First-principles data

We ran r2SCAN meta-GGA on InY₂Si₂ (P4/mbm) and found that its net spin moment is 0.00 μB/atom.

When GaCuCa (Imm2) is calculated with r2SCAN meta-GGA, the cell volume per atom is 19.4 Å³/atom.

When PbZrS3 (Pnma) is calculated with PBEsol, of the electrons alone, at long wavelengths, the optical refractive index is 3.655 and the birefringence Δn is 0.011.

We ran r2SCAN meta-GGA on AgThPO (P4/nmm) and found that its heat of formation is -2.07 eV atom⁻¹.

When Ag2S (P21/c) is measured, the cohesive energy is 3.03 eV per atom (heats of formation). When Ag2S (argentite) is measured, the density is 7.04 g/cm³ (given as specific gravity, natural mineral). When Ag₂S (Pca2₁) is calculated with r2SCAN meta-GGA, the volumetric mass density is 6.56 g cm⁻³ and the cohesive energy E_c is 3.03 eV atom⁻¹.

We ran r2SCAN meta-GGA on CuLa (Cmcm) and found that its heat of formation is -0.15 eV atom⁻¹.

When ordered Na₀.₂₅Li₀.₇₅I (Pmn2₁) is calculated with r2SCAN meta-GGA, the heat of formation is -1.39 eV atom⁻¹.

We ran r2SCAN meta-GGA on LiZnSb (F-43m) and found that its cell volume per atom is 20.4 Å³/atom.